First-principles data

Within PBEsol, V_Ta[0] in a sheet of TaNbS2Se2 (simulation box of 36 atoms) is found to have a thickness t measured between outermost atomic centres of 3.397 Å, a mean radial displacement of the defect's first coordination shell (positive outward) of -0.050 Å and a largest displacement magnitude among host-lattice atoms of 0.121 Å.

Within PET-OMat-S (machine-learned potential), YRe2GeC (space group Cmcm) is found to have a shear modulus (VRH average) of 63.42 GPa, a Young's modulus (Voigt–Reuss–Hill average) of 171.2 GPa, a frequency of the highest optical mode at Γ in the computed cell of 875.8 cm^-1, a Poisson's ratio ν_H in the Hill approximation of 0.350, an isotropic aggregate V_P of 4.969 km s⁻¹ and a transverse acoustic velocity v_T in polycrystalline form of 2.388 km s⁻¹.

In7SnSb6As2 (space group Cm) (long dopant–dopant distance) was studied in optB88-vdW (remark: doubtful: it includes the strain energy of another functional's geometry), where its energy change ΔE on forming the pair from isolated defects equals 0.411 eV.

AgO4I(110) (space group I-42m) (film thickness 11.1 Å) was studied in PBEsol, where its E_vac − E_CBM equals 6.3 eV.

Sc5GaN6 (space group C2/m) was studied in PET-MAD-S 1.6+D3(BJ) (machine-learned potential), where its mean atomic volume equals 11 Å³ per atom.

Within optB88-vdW, Zr_Hf[0] in HfZrSe2Te2 (space group P-3m1) (24-atom host supercell, chemical potentials taken from the elemental phases) (remark: doubtful: it includes the strain energy of another functional's geometry) is found to have a defect formation energy of -0.1 eV.

V_Ta[0] in TaMoS3Se (space group P3m1) (24-atom host supercell, chemical potentials taken from the elemental phases) was studied in LDA (remark: doubtful: it includes the strain energy of another functional's geometry), where its defect formation energy equals 4.4 eV.

Si_N in YN (yttrium nitride) (space group P63/mmc) (on 1 of 24 sublattice sites) was studied in r2SCAN+rVV10 (remark: doubtful: it includes the strain energy of another functional's geometry), where its energy of substitution equals 6.1 eV.

Sc4AlN5(110) (space group I4/mmm) (film thickness 6.6 Å) was studied in PBEsol, where its nearest-neighbor distance averaged over all atoms equals 2.109 Å, its slab thickness between the outermost nuclei equals 4.398 Å and its shortest nearest-neighbor distance equals 1.941 Å.

The (11-20) surface plane of LiGaS2 (lithium thiogallate) (space group P3m1) (film thickness 3.8 Å) was studied in PET-MAD-S 1.6 (machine-learned potential), where its surface energy per unit area equals 0.3 J/m^2.

Within r2SCAN, GaInO3(11-20) (space group R3c) (film thickness 5.3 Å) is found to have a nearest-neighbor distance averaged over all atoms of 1.956 Å, a slab thickness between the outermost nuclei of 4.328 Å and a shortest nearest-neighbor distance of 1.870 Å.

Al3In2BN6 (space group P1) was studied in PBEsol, where its average distance from B to its 4 nearest neighbors equals 1.622 Å.

Ni2Cu3Al5 (space group Cm) was studied in PET-OMat-S (machine-learned potential), where its enthalpy of formation equals -0.4 eV per atom.

Within PBEsol, a (0001) film of NbSi2 (about 9 Å thick) is found to have a computed bandgap of 0.0 eV.

A neutral Ga-on-As antisite in Sc2Ta2GaAs (space group F222) (36-atom cell) was studied in PBE, where its DOS within ~0.4 eV of E_F equals 0.561 states/eV per atom.

RbKS3(100) (space group Cmc21) (film thickness 11.0 Å) was studied in PBEsol, where its computed minimum vertical band gap equals 1.421 eV.

Within PBEsol, In_i[0] in In3SbBi2 (space group Pmm2) (simulation box of 24 atoms) is found to have a largest displacement magnitude among host-lattice atoms of 1.585 Å.

The (10-10) surface of MnPdTe2 (space group P-3m1) (14.3 Å film) was studied in LDA, where its DOS within ~0.2 eV of E_F equals 0.606 states/eV per atom, its spin polarization near the Fermi level equals -1.67 % and its maximum spin magnetic moment on a single atom equals 3.581 μB.

Within PBE, La2AuZn(110) (space group P4/mmm) (film thickness 5.4 Å) is found to have a DOS within ~0.2 eV of E_F of 1.438 states/eV per atom.

Within PBE, the (100) surface of BaAl4 (space group I4/mmm) (4.6 Å film) is found to have a nearest-neighbor distance averaged over all atoms of 2.848 Å, a slab thickness between the outermost nuclei of 2.861 Å and a shortest nearest-neighbor distance of 2.638 Å.

The (11-20) surface plane of NaYS2 (sodium yttrium sulfide) (space group R-3m) (film thickness 9.8 Å) was studied in SevenNet-l3i5 (machine-learned potential), where its surface energy per unit area equals 0.8 J/m^2.

TiAuAg2 (space group P4/mmm) was studied in PBEsol, where its DOS within ~0.2 eV of E_F equals 0.726 states/eV per atom, its spin polarization near the Fermi level equals 25.59 % and its maximum spin magnetic moment on a single atom equals 0.707 μB.

A neutral Cl vacancy in K2O6BrCl (space group R3m) (70-atom cell) was studied in HSEsol (remark: doubtful), where its computed largest gap near E_F equals 3.380 eV.

Ag_Mg (site 1 of 3) in Mg7Ti (space group P-6m2) (on 1 of 21 sublattice sites) was studied in BLYP, where its DOS within ~0.4 eV of E_F equals 0.696 states/eV per atom, its spin polarization near the Fermi level equals 14.47 % and its maximum spin magnetic moment on a single atom equals 1.394 μB.